Simulation summary

According to LC-ωPBE-D3(BJ)/SMD//B3LYP-D4, the aqueous cleavage of the Si-N bond of Si(NH2)2(OH)-N(SiH3)2 (a cluster model of silicon nitride) by acid hydrolysis with H3O⁺ (3 further explicit waters, etchant at 1 mol/L, associative path) (remark: this method missed its lab check; probably overstates the barrier, as another protonated group would leave first; ωB97M-V's Si-N barriers are far below those from measured etch rates) has a largest free energy barrier at 25 °C measured from the reactants or any preceding minimum of 67.5 kJ mol⁻¹ and a log10 of the Eyring rate constant per bond (s⁻¹) at 25 °C and 1 M etchant of 1.0.
At the r²SCAN+rVV10 level, an MFM capacitor at 0 V (ferroelectric: tetragonal P4mm KNbO₃ (001), both electrodes: Au (001)) (17 cation planes thick, ending in NbO2, fcc Au strained to fit the film, abrupt single-domain model, planes counted from the interface that the polarization points away from) (remark: not checked against measurements) shows an average Bader charge of the cations in cation plane 13 of 2.83 e, an average Bader charge of the cations in cation plane 14 of 0.83 e, an average Bader charge of the cations in cation plane 15 of 2.84 e, an average Bader charge of the cations in cation plane 16 of 0.83 e and an average Bader charge of the cations in cation plane 17 of 2.77 e.